Calculated properties

| Crystal | Symmetry | Case | Method | Remark | Result | expt. |
|---|---|---|---|---|---|---|
| InGaPSb | P3m1, no. 156 | - | HSE06 | - | lattice parameter a 4.243 angstrom; lattice parameter c 6.985 angstrom; ρ_calc 5.142 g/cm³; mean nearest-neighbour distance 2.493 angstrom; shortest In–neighbor distance in the first coordination shell 2.585 angstrom; longest In–X distance (X = first-shell neighbor) 2.831 angstrom | - |
| Ta₂O₅ (tantala) | C2/m, no. 12 | - | r²SCAN | - | lattice parameter a 8.446 angstrom; lattice parameter b 6.764 angstrom; lattice parameter c 5.603 angstrom; mean nearest-neighbour distance 1.867 angstrom; ∠(a, c) of the conventional cell 130.0 ° | - |
| Fe₇Pd | Im3̄m, no. 229 | - | r²SCAN | - | lattice parameter a 5.814 angstrom; ρ_calc 8.406 g/cm³; mean nearest-neighbour distance 2.517 angstrom | - |
| TaF₄ (tantalum tetrafluoride) | I4/mmm, no. 139 | ε_biax = -2% in the (001) plane | r2SCAN+D3(BJ) | - | lattice parameter a 3.984 angstrom; lattice parameter c 7.845 angstrom; ρ_calc 6.855 g/cm³; mean nearest-neighbour distance 1.931 angstrom; shortest F–neighbor distance in the first coordination shell 1.891 angstrom; longest F–X distance (X = first-shell neighbor) 1.992 angstrom | - |
| GaBAsSb | Pmm2, no. 25 | at p = 6 GPa | r²SCAN | - | lattice parameter a 3.715 angstrom; lattice parameter b 3.771 angstrom; lattice parameter c 5.494 angstrom; ρ_calc 5.982 g/cm³; mean nearest-neighbour distance 2.240 angstrom; shortest Sb–neighbor distance in the first coordination shell 2.265 angstrom | - |
| InGaS₂ | R3m, no. 160 | uniaxially strained by -1% along [0001] | r2SCAN+D3(BJ) | - | lattice parameter a 3.723 angstrom; lattice parameter c 47.34 angstrom; ρ_calc 4.360 g/cm³; mean nearest-neighbour distance 2.428 angstrom; shortest Ga–neighbor distance in the first coordination shell 2.369 angstrom; longest Ga–X distance (X = first-shell neighbor) 2.436 angstrom | - |
| Sc₃ZnAl₂ | P4/mmm, no. 123 | - | r²SCAN | - | lattice parameter a 3.313 angstrom; lattice parameter c 10.38 angstrom; ρ_calc 3.708 g/cm³; mean nearest-neighbour distance 2.899 angstrom | - |
| wurtzite aluminum nitride | - | - | r²SCAN | - | lattice parameter a 3.105 angstrom; lattice parameter c 4.975 angstrom; ρ_calc 3.277 g/cm³; mean nearest-neighbour distance 1.887 angstrom; shortest N–neighbor distance in the first coordination shell 1.887 angstrom; longest N–X distance (X = first-shell neighbor) 1.899 angstrom | a = 3.112, c = 4.982 Å (300 K), density 3.3 g/cm³ (ceramic, 99% purity) |
| MgHf₂Zr | P4mm, no. 99 | - | r²SCAN | - | lattice parameter a 3.129 angstrom; lattice parameter c 9.238 angstrom; ρ_calc 8.677 g/cm³; mean nearest-neighbour distance 3.109 angstrom | - |
| ScAlN2 | P-4m2 | -1% biaxial strain in the (110) plane | r²SCAN | - | lattice parameter a 3.267 angstrom; lattice parameter c 4.615 angstrom; ρ_calc 3.371 g/cm³; mean nearest-neighbour distance 1.965 angstrom; shortest Sc–neighbor distance in the first coordination shell 2.078 angstrom; longest Sc–X distance (X = first-shell neighbor) 2.078 angstrom | - |
| WNi₆Zn | P4/mmm, no. 123 | ε_biax = +2% in the (001) plane | r²SCAN | - | lattice parameter a 3.646 angstrom; lattice parameter c 6.890 angstrom; ρ_calc 10.90 g/cm³; mean nearest-neighbour distance 2.504 angstrom; shortest Ni–neighbor distance in the first coordination shell 2.500 angstrom; longest Ni–X distance (X = first-shell neighbor) 2.578 angstrom | - |
| Ba₂LaRuO₆ | R3̄, no. 148 | - | PBEsol | not the ground state | lattice parameter a 6.049 angstrom; lattice parameter c 14.50 angstrom; ρ_calc 6.620 g/cm³; mean nearest-neighbour distance 2.147 angstrom | - |